Crystal & Theory & Remark & Reaction energy relative to isolated adsorbed species, without coadsorbate interactions [eV] \\
\hline
BN* → B* + N* on Si-terminated CoSi$_{2}$(111) & r2SCAN+rVV10//rev-vdW-DF2 & not checked against measurements; the surface itself rearranges & 1.42 \\